{"formula": "cubic Cr6InSi", "sg": "Pm-3, no. 200", "case": "neutral point defect Si_In, periodic cell with 32 atoms", "xc": "LDA", "density of states within about 0.4 eV of the Fermi level [states/eV per atom]": 0.745}
{"formula": "monoclinic NbMo3S8", "sg": "Cm, no. 8", "case": "atomically thin sheet, 2L", "xc": "rVV10", "cleavage energy [J/m²]": 0.52}
{"formula": "rhombohedral Y4AuCu2Zn", "sg": "R-3m, no. 166", "xc": "PBEsol", "density of states within about 0.4 eV of the Fermi level [states/eV per atom]": 0.743}
{"formula": "monoclinic RbVOBr4", "sg": "C2, no. 5", "xc": "LDA", "theoretical widest gap near the Fermi level [eV]": 1.139, "theoretical gap between filled and empty levels [eV]": 0.701}
{"formula": "MoRu2Ni", "case": "thin (100)-oriented layer, t_film ≈ 8 Å, surface ∥ parent {11-20}_hex, Co replacing the outermost Ni", "xc": "PBEsol", "mean distance to the nearest neighbour [Å]": 2.513, "height between the outermost atoms [Å]": 6.582, "distance from a replaced site to the nearest atom of the rest of the film [Å]": 2.418}
{"formula": "Rh2Pt", "sg": "P-3m1", "case": "(0001) surface, 19.9 Å film", "xc": "WC", "density of states within about 0.2 eV of the Fermi level [states/eV per atom]": 1.700}
{"formula": "tetragonal Hg2STe", "sg": "I-42d, no. 122", "case": "point defect Se_S, 1 out of 8", "xc": "HSE03", "theoretical gap between filled and empty levels [eV]": 0.000}
{"formula": "orthorhombic Zr3Ti3Au2", "sg": "Pmm2, no. 25", "case": "neutral point defect V_Au (site 2 of 2), periodic cell with 32 atoms", "xc": "HSE06", "density of states within about 0.4 eV of the Fermi level [states/eV per atom]": 0.688}
{"formula": "trigonal In3AlGa2Sb6", "sg": "P31m, no. 157", "xc": "MACE-MPA-0 (machine-learned potential)", "formation energy [eV per atom]": -0.13}
{"formula": "orthorhombic InGaPAs", "sg": "Pmm2, no. 25", "xc": "r2SCAN", "formation energy [eV per atom]": -0.41}
{"formula": "orthorhombic WInO4", "sg": "Cmmm, no. 65", "xc": "PBEsol", "remark": "without LO-TO splitting", "highest zone-center phonon frequency [cm⁻¹]": 786}
{"formula": "rhombohedral InGa4Al2P7", "sg": "R3m, no. 160", "case": "neutral point defect Ga_P (site 4 of 7), periodic cell with 42 atoms", "xc": "r2SCAN", "remark": "doubtful: the moment doesn't fit the electron count, so bands are partly filled on this k-mesh", "net spin moment of the cell [μB]": 1.75, "largest spin moment on one atom [μB]": 0.263}
{"formula": "ZrMoN2", "sg": "Pnma", "case": "(010) surface, 6.1 Å film", "xc": "HSE06", "density of states within about 0.2 eV of the Fermi level [states/eV per atom]": 0.309}
{"formula": "monoclinic Tl2ReCl2Br4", "sg": "C2/m, no. 12", "xc": "HISS", "remark": "not the ground state", "largest spin moment on one atom [μB]": 2.184}
{"formula": "Pb2CdSSe2", "sg": "Imm2", "case": "(100) surface, 10.3 Å film", "xc": "HSE06", "theoretical band gap [eV]": 0.00}
{"formula": "tetragonal HfTiPdCu", "sg": "P4mm, no. 99", "case": "(110) face, 4.5 Å thick film", "xc": "PBEsol", "work function [eV]": 4.14}
{"formula": "orthorhombic CsRbAu2O2", "sg": "Immm, no. 71", "xc": "MACE-MPA-0 (machine-learned potential)", "bulk modulus [GPa]": 25}
{"formula": "cubic RhPtSi", "sg": "F-43m, no. 216", "case": "point defect Au_Pt, 1 out of 8", "xc": "HISS", "density of states within about 0.4 eV of the Fermi level [states/eV per atom]": 0.238}
{"formula": "tetragonal AgBSe2", "sg": "I-42d, no. 122", "xc": "DD-RSH-CAM", "theoretical band gap [eV]": 2.80}
{"formula": "Ta4NbC4", "sg": "I4/m", "case": "(001) surface, 4.4 Å film", "xc": "HISS+SOC", "work function [eV]": 3.43}
{"formula": "trigonal Nb6SnS8", "sg": "P-3, no. 147", "xc": "PBEsol", "lattice constant a [Å]": 9.470, "lattice constant c [Å]": 3.357}
{"formula": "trirutile Ta2VO6", "case": "point defect Sn_V, 1 out of 4", "xc": "MS1", "remark": "not the ground state", "theoretical widest gap near the Fermi level [eV]": 0.362, "theoretical gap between filled and empty levels [eV]": 0.362}
{"formula": "orthorhombic La4RuCu3", "sg": "Pmm2, no. 25", "xc": "r2SCAN+SOC", "volume [Å³ per atom]": 24.7}
{"formula": "tetragonal Pt3Ag5", "sg": "P4/mmm, no. 123", "case": "(110) face, 4.0 Å thick film", "xc": "BLYP", "remark": "doubtful: it includes the strain energy of another functional's geometry", "surface energy [J/m²]": 0.92}
{"formula": "monoclinic RhAgTe4", "sg": "P2/m, no. 10", "case": "point defect Sb_Ag, 1 out of 4", "xc": "LDA", "density of states within about 0.4 eV of the Fermi level [states/eV per atom]": 0.433}
{"formula": "monoclinic Sc3In2Se6", "sg": "C2/m, no. 12", "case": "(010) face, 17.3 Å thick film", "xc": "HSE06", "density of states within about 0.2 eV of the Fermi level [states/eV per atom]": 0.232}
{"formula": "monoclinic LuYO4", "sg": "Cm, no. 8", "case": "(010) face, 9.1 Å thick film", "xc": "PBEsol", "theoretical smallest direct gap [eV]": 2.647}
{"formula": "monoclinic TaMo3S4Te4", "sg": "Pm, no. 6", "case": "point defect Sb_Te (site 3 of 4), 1 out of 8", "xc": "r2SCAN", "remark": "doubtful: it includes the strain energy of another functional's geometry", "substitution energy [eV]": 1.08}
{"formula": "monoclinic Bi3SbSe3Te3", "sg": "Cm, no. 8", "case": "point defect Sn_Bi (site 1 of 3), 1 out of 12", "xc": "SevenNet-0+D3(BJ) (machine-learned potential)", "substitution energy [eV]": -0.10}
{"formula": "orthorhombic Pb3Sn2Se5", "sg": "Immm, no. 71", "xc": "r2SCAN+rVV10", "remark": "doubtful: the gap is so narrow that the bands may be crossed or inverted", "theoretical smallest direct gap [eV]": 0.036}
{"formula": "orthorhombic HfTiS4", "sg": "Imma, no. 74", "xc": "WC", "theoretical band gap [eV]": 0.00}
{"formula": "monoclinic Al2Se5", "sg": "C2/m, no. 12", "xc": "r2SCAN", "theoretical widest gap near the Fermi level [eV]": 1.550, "theoretical gap between filled and empty levels [eV]": 1.550}